Mg(0001) on a La₂BiO₂(103) substrate
functional: r2SCAN+rVV10
work of separation: 0.923 J m⁻²
shortest nearest-neighbor distance across the interface: 2.02 angstrom
ΔΦ (Mg relative to La₂BiO₂): 0.391 eV

Ta(110) on a CaMg₂As₂(101̄1) substrate
functional: r2SCAN+rVV10
remark: this method failed a lab check: work of separation
work of separation: 1.50 J m⁻²

Ba₂PdF₆(100) on a MgSe(100) substrate
functional: r2SCAN+rVV10
work of separation: 1.10 J m⁻²
shortest nearest-neighbor distance across the interface: 1.92 angstrom
dipole-induced potential shift at the interface: -1.29 eV

tetragonal GeO₂(100) on a BaAgP(101̄0) substrate
functional: r2SCAN+rVV10
work of separation: 0.741 J m⁻²
shortest nearest-neighbor distance across the interface: 2.34 angstrom
dipole-induced potential shift at the interface: 2.22 eV

Mg(101̄0) on a NbAs₂(201̄) substrate, coincidence cell 2
functional: r2SCAN+rVV10
work of separation: 1.91 J m⁻²
shortest nearest-neighbor distance across the interface: 2.52 angstrom
ΔΦ (Mg relative to NbAs₂): -1.45 eV

Pt(100) on a LaGa₂(101̄2) substrate, coincidence cell 4
functional: r2SCAN+rVV10
work of separation: 4.13 J m⁻²
shortest nearest-neighbor distance across the interface: 2.42 angstrom
ΔΦ (Pt relative to LaGa₂): 3.14 eV

TaC(100) on a B(011̄2) substrate
functional: r2SCAN+rVV10
remark: this method failed a lab check: work of separation
work of separation: 1.99 J m⁻²

RuAl(110) on a CrO₂(110) substrate
functional: r2SCAN+rVV10
work of separation: 3.37 J m⁻²
shortest nearest-neighbor distance across the interface: 1.78 angstrom
ΔΦ (RuAl relative to CrO₂): -1.25 eV

Cu₂ZnGeTe₄(001) on a Ba₂MgWO₆(100) substrate
functional: r2SCAN+rVV10
work of separation: 1.06 J m⁻²
shortest nearest-neighbor distance across the interface: 1.82 angstrom
dipole-induced potential shift at the interface: 2.59 eV

NbTe₄(100) on a TaB₂(101̄1) substrate
functional: r2SCAN+rVV10
work of separation: 0.929 J m⁻²
shortest nearest-neighbor distance across the interface: 2.23 angstrom
ΔΦ (NbTe₄ relative to TaB₂): 0.384 eV

CuBS₂(101) on a FeSe₂(010) substrate
functional: r2SCAN+rVV10
work of separation: 0.705 J m⁻²
shortest nearest-neighbor distance across the interface: 2.26 angstrom
dipole-induced potential shift at the interface: -0.0909 eV

P6/mmm LaZn5(10-10) on Fm-3m GdSb(100)
functional: r2SCAN+rVV10
work of separation: 1.28 J m⁻²
shortest nearest-neighbor distance across the interface: 2.85 angstrom
ΔΦ (LaZn₅ relative to GdSb): -1.01 eV

Nd(0001) on a CaZn₂As₂(0001) substrate
functional: r2SCAN+rVV10
remark: this method failed a lab check: work of separation
work of separation: 2.12 J m⁻²

P63/mmc AgAlO2(10-10) on I-42d CuInS2(101)
functional: r2SCAN+rVV10
work of separation: 0.731 J m⁻²
shortest nearest-neighbor distance across the interface: 2.16 angstrom
dipole-induced potential shift at the interface: -0.941 eV

RuS₂(100) on a MgIn₂S₄(100) substrate
functional: r2SCAN+rVV10
work of separation: 0.785 J m⁻²
shortest nearest-neighbor distance across the interface: 2.48 angstrom
dipole-induced potential shift at the interface: -0.552 eV

Ni₃C(101̄4) on a RuAl(100) substrate
functional: r2SCAN+rVV10
work of separation: 4.85 J m⁻²
shortest nearest-neighbor distance across the interface: 1.97 angstrom
ΔΦ (Ni₃C relative to RuAl): 0.260 eV

LaB₆(111) on a Ti(0001) substrate, coincidence cell 3
functional: r2SCAN+rVV10
work of separation: 3.19 J m⁻²
shortest nearest-neighbor distance across the interface: 2.13 angstrom
ΔΦ (LaB₆ relative to Ti): -0.955 eV

Os(101̄0) on a MoP(101̄1) substrate, coincidence cell 4
functional: r2SCAN+rVV10
work of separation: 5.68 J m⁻²
shortest nearest-neighbor distance across the interface: 2.28 angstrom
ΔΦ (Os relative to MoP): 0.814 eV

Fm-3m LaTe(100) on Im-3m W(100)
functional: r2SCAN+rVV10
work of separation: 2.76 J m⁻²
shortest nearest-neighbor distance across the interface: 2.87 angstrom
ΔΦ (LaTe relative to W): -1.48 eV

Y₃Ge₄(001) on a LiO(0001) substrate
functional: r2SCAN+rVV10
remark: this method failed a lab check: work of separation
work of separation: 5.14 J m⁻²

NiGe(011) on a LaS(100) substrate
functional: r2SCAN+rVV10
work of separation: 1.67 J m⁻²
shortest nearest-neighbor distance across the interface: 2.84 angstrom
ΔΦ (NiGe relative to LaS): 2.82 eV

NiB(110) on a BaWO₄(001) substrate
functional: r2SCAN+rVV10
remark: this method failed a lab check: work of separation
work of separation: 0.776 J m⁻²

TbMg(100) on a cubic TaN(100) substrate, coincidence cell 2
functional: r2SCAN+rVV10
work of separation: 2.51 J m⁻²
shortest nearest-neighbor distance across the interface: 2.20 angstrom
ΔΦ (TbMg relative to TaN): -0.208 eV

VRh₃(110) on an InNbO₄(110) substrate
functional: r2SCAN+rVV10
remark: this method failed a lab check: work of separation
work of separation: 2.53 J m⁻²